Crystal & System & Functional & Remark & Maximum penetration depth of Ar below the topmost surface atom (negative if above it) [Å] \\
\hline
clean Si(100) surface with the p(2×2) buckled-dimer reconstruction & one impact of a neutral 50 eV Ar atom, incident at 30° from the normal, on a line that passes 0.40 Å from Si 0.7 Å below the top and 1.33 Å from Si 1.4 Å below the top, slab at 0 K & r²SCAN molecular dynamics & the slab is thin for this impact; one trajectory, not a mean & -0.04 \\